Computed values

Q: What does r2SCAN+U+rVV10 give for Rb2LiWCl6 (P4/mmm, tetragonal)?
A: The theoretical electronic band gap is 1.72 eV.

Q: What does hybrid DFT (HSE06) give for GeSO3F4 (C2)?
A: The theoretical electronic band gap is 6.55 eV.

Q: What does r2SCAN+rVV10 give for Rb2VRu3As4 (P42/mcm) (no spin)?
A: The ρ_calc is 6.19 g/cc, the energy of cohesion is 4.31 eV atom⁻¹ and the density of states at the Fermi energy is 0.915 per eV per atom.

Task: estimate the r2SCAN+U result for MnO (P3, trigonal).
Answer: E_f -1.86 eV atom⁻¹
When MnO (manganosite, Fm-3m) is measured, the formation enthalpy is -385.22 kJ/mol (298 K, calorimetry).

Task: estimate the r2SCAN+U result for Ra2HfWO6 (P4/mbm, tetragonal).
Answer: compression modulus 170 GPa

Task: estimate the hybrid DFT (HSE06) result for CsNiBr3 (P63/mmc, hexagonal).
Answer: theoretical electronic band gap 3.69 eV

Task: estimate the DFT (r2SCAN) result for CsBaP (F-43m, cubic).
Answer: E_f -0.71 eV atom⁻¹

Q: What does DFT-PBE give for SrFeH8 (P21/m, monoclinic)?
A: The net magnetization is 0.00 μB/atom.

Q: What does r2SCAN+U give for Li7Mn3O3F7 (P4/mmm, tetragonal)?
A: The E_f is -2.78 eV atom⁻¹.

Task: estimate the DFT (r2SCAN) result for LiFe3Co3P4 (P-6m2).
Answer: ρ_calc 6.26 g/cc, energy of cohesion 4.44 eV atom⁻¹ and density of states at the Fermi energy 0.232 per eV per atom

Task: estimate the r2SCANh result for NaAlS2 (I-42d).
Answer: V/N 22.5 Å3/atom

Task: estimate the r2SCAN+rVV10 result for RbMnH3 (R-3m, rhombohedral).
Answer: theoretical lowest direct bandgap 1.57 eV

Q: What does r2SCAN+U give for FeAlO2 (R-3m)?
A: The maximum local magnetic moment is 2.99 μ_B, the magnetisation μ_0M is 0.87 T, the magnitude of the spin polarisation of the Fermi-level density of states is 17 % and the ferromagnetic stabilization energy relative to the lowest competing magnetic order is 6 meV per magnetic atom.

Q: What does DFT (r2SCAN) give for Mg3VO4 (P21/m, monoclinic)?
A: The maximum local magnetic moment is 2.12 μ_B, the magnetisation μ_0M is 0.00 T and the ferromagnetic stabilization energy relative to the lowest competing magnetic order is -258 meV per magnetic atom.

Task: estimate the r2SCAN with independent particles and HSE06's gap result for NaMoS2 (P-1, triclinic) (gap: HSE06, wavelength: 589, thickness: 500).
Answer: high-frequency dielectric constant ε_∞ in the independent-particle approximation 10.84

Task: estimate the r2SCAN+rVV10 result for NH4HCO2 (Pc, monoclinic).
Answer: theoretical electronic band gap 5.03 eV